DFT results

1. amorphous In-Ga-Zn oxide (In:Ga:Zn = 1:4:1), Ga atom (with a share of the trapped electrons; neighbours O at 1.87, 1.93 and 2.01 Å; nearest metal In at 2.56 Å; 3.28 Å from the defect) at interstitial H (charge -1; as a hydroxyl; nearest metals In at 2.4 Å, Ga at 2.5 Å, Ga at 2.7 Å, In at 2.8 Å and In at 2.8 Å): HSE06 on r2SCAN geometries (remark: such values missed their lab check; a learned potential made the glass; metals trap two of the electrons, and in HSE06 such forms are almost never as stable as charge +1; includes a lasting rearrangement of the glass) quadrupole coupling C_Q of ⁷¹Ga -31.5 MHz, field-gradient asymmetry η 0.10
2. monoclinic hafnium oxide (P2₁/c), aluminum–zirconium complex (Al_Hf–Zr_Hf), charge 0, spin 1/2, about C1 symmetry, nucleus: O with 3 Hf at 2.04 to 2.17 Å, 2.74 Å from the atom with the most spin: DFT-HSE06 (remark: a lower, rearranged state exists) principal ¹⁷O hyperfine value (smallest in size) -1.63 MHz, principal ¹⁷O hyperfine value (middle in size) -1.96 MHz, principal ¹⁷O hyperfine value (largest in size) -23.1 MHz, core-polarization part of the isotropic ¹⁷O hyperfine coupling 5.82 MHz
3. β-Si3N4 (P63/m), Si on N's site next to Ti on Si's site, charge +3, spin 1, on the N site with 3 Si at a mean 1.74 Å, about Cs symmetry, nucleus: Ti with 6 N at 2.47 to 2.61 Å and 3 Si at 2.71 to 2.80 Å, part of the defect and with the most spin: PBEsol on HSE06 geometries (remark: transition-metal guests' couplings missed their lab check; much of the isotropic part may be the PAW potential's error; the orbital term is left out, and may be large) isotropic ⁴⁷Ti hyperfine coupling a 14.0 MHz
4. beta-gallium oxide (C2/m), substitutional phosphorus impurity at the oxygen site, Wyckoff position 4i, 3-fold coordinated by Ga, average bond length 1.87 Å: DFT-r2SCAN distance from the P atom to its nearest neighbour, O (charge +7) 1.54 Å, displacement of the P atom from the lattice site (charge +7) 2.56 Å, displacement of the P atom from the lattice site (charge +5) 1.71 Å